DFT results

We ran harmonic transition-state theory on r2SCAN+rVV10//rev-vdW-DF2 on the reaction Al(C2H5)(EtCp)* → Al(EtCp)* + C2H5* on Al/Ru-terminated RuAl(110) (remark: the same calculation in rev-vdW-DF2 missed its lab check on barriers; an adsorbate's ring lies on the surface, and has nearly left its metal; the slab's lower magnetic state isn't used) and found that its log10 of the forward rate constant in s⁻¹ (200 °C) is 6.3, its log10 of the forward rate constant in s⁻¹ (300 °C) is 7.2 and its log10 of the forward rate constant in s⁻¹ (400 °C) is 7.9.
We ran harmonic transition-state theory on r2SCAN+rVV10//rev-vdW-DF2 on Rh(CH$_{2}$CHCH$_{2}$)(CO)$_{2}$(a) → Rh(CH$_{2}$CHCH$_{2}$)(CO)(a) + CO(a) on oxygen-precovered rhodium (111) at 7.9 O nm⁻² (simulation cell of 1.01 nm² in the surface plane) (remark: the same calculation in rev-vdW-DF2 missed its lab check on clean surfaces' barriers; the layer rearranges into a higher form than its reference, and a lower one may exist; the saddle has no imaginary mode on a rigid slab; the search may have missed a lower arrangement of the layer; the slab's lower magnetic state isn't used; may be too fast, as any rise to the separated fragments isn't counted) and found that its log10 of the forward rate constant in s⁻¹ (200 °C) is 7.6, its log10 of the forward rate constant in s⁻¹ (300 °C) is 8.5 and its log10 of the forward rate constant in s⁻¹ (400 °C) is 9.2.
We ran harmonic transition-state theory on rev-vdW-DF2 on the reaction Si2H6* → 2 SiH3* on Si-terminated Mo3Si(110) precovered with 7.4 Br per nm² (1.35 nm² cell) (remark: this method missed its lab check on clean surfaces' barriers; the saddle has no imaginary mode on a rigid slab; the layer rearranges into a higher form than its reference, and a lower one may exist; the saddle is mainly another motion than the bond's breaking) and found that its log10 of the forward rate constant in s⁻¹ (200 °C) is -24.3, its log10 of the forward rate constant in s⁻¹ (300 °C) is -18.5, its log10 of the forward rate constant in s⁻¹ (400 °C) is -14.4 and its log10 of the reaction probability per collision from the gas (300 °C, if the layer doesn't block it) is -31.1.
We ran harmonic transition-state theory on rev-vdW-DF2 on the reaction N2O* → N2* + O* on Ir(111) precovered with 1.9 (EtCp) per nm² (1.61 nm² cell) (remark: this method missed its lab check on clean surfaces' barriers; no saddle was found on the path) and found that its log10 of the forward rate constant in s⁻¹ (200 °C) is 12.9, its log10 of the forward rate constant in s⁻¹ (300 °C) is 13.0, its log10 of the forward rate constant in s⁻¹ (400 °C) is 13.1, its log10 of the backward rate constant in s⁻¹ (300 °C, per site at unit coverages) is -4.2 and its log10 of the reaction probability per collision from the gas (300 °C, if the layer doesn't block it) is 0.0.